{"formula": "(010) Ir2Sr2Si surface", "sg": "C2/c", "case": "9.2 Å film", "xc": "PET-OMat-S (machine-learned potential)", "surface energy [J/m²]": 0.9}
{"formula": "(11-20) SnBa2Te3 surface", "sg": "P-3m1", "case": "9.5 Å film", "xc": "LDA", "remark": "doubtful: it includes the strain energy of another functional's geometry", "surface energy [J/m²]": 0.5}
{"formula": "(001) TlBeBr3 surface", "sg": "C2/m", "case": "21.7 Å film", "xc": "PBEsol", "surface energy [J/m²]": 0.0}
{"formula": "(001) MnCu4Se4 surface", "sg": "I-42m", "case": "16.7 Å film", "xc": "PBEsol", "surface energy [J/m²]": 0.7}
{"formula": "(100) GaAgAu2Ba surface", "sg": "I-4m2", "case": "8.9 Å film", "xc": "SCAN+rVV10", "remark": "doubtful: it includes the strain energy of another functional's geometry", "surface energy [J/m²]": 0.9}
{"formula": "(11-20) Ni4Pt2Co surface", "sg": "R3m", "case": "3.9 Å film", "xc": "PBEsol", "surface energy [J/m²]": 2.4}
{"formula": "AuInSb", "sg": "F-43m", "case": "(110) surface, 7.1 Å film", "xc": "PBEsol", "surface energy [J/m²]": 0.4}
{"formula": "TiCoSi4", "sg": "R-3m", "case": "(11-20) surface, 5.4 Å film", "xc": "r2SCAN", "surface energy [J/m²]": 1.9}
{"formula": "(11-20) Sn2CdPb2S5 surface", "sg": "R-3m", "case": "8.1 Å film", "xc": "SevenNet-l3i5 (machine-learned potential)", "surface energy [J/m²]": 0.1}
{"formula": "(11-20) Ag2Ba2AsSb surface", "sg": "P-6m2", "case": "7.0 Å film", "xc": "SG4", "remark": "doubtful: it includes the strain energy of another functional's geometry", "surface energy [J/m²]": 0.8}
{"formula": "(110) RuCr2V3 surface", "sg": "P4/mmm", "case": "4.1 Å film", "xc": "PBEsol", "surface energy [J/m²]": 3.2}
{"formula": "(100) NiCo3Mn4 surface", "sg": "I4/mmm", "case": "10.0 Å film", "xc": "r2SCAN+rVV10", "remark": "doubtful: it includes the strain energy of another functional's geometry", "surface energy [J/m²]": 2.7}
{"formula": "(101) Cu2Ag2Co surface", "sg": "I4/mmm", "case": "8.1 Å film", "xc": "MACE-MPA-0 (machine-learned potential)", "surface energy [J/m²]": 1.2}
{"formula": "(0001) Rh3Ta surface", "sg": "P63/mmc", "case": "13.3 Å film", "xc": "r2SCAN+D3(BJ)", "surface energy [J/m²]": 3.1}
{"formula": "(100) φ-In2Ag surface", "sg": "I4/mcm", "case": "6.8 Å film", "xc": "PBEsol", "surface energy [J/m²]": 0.7}
{"formula": "(001) Al2IrSc surface", "sg": "Cmcm", "case": "14.0 Å film", "xc": "r2SCAN+SOC", "surface energy [J/m²]": 1.7}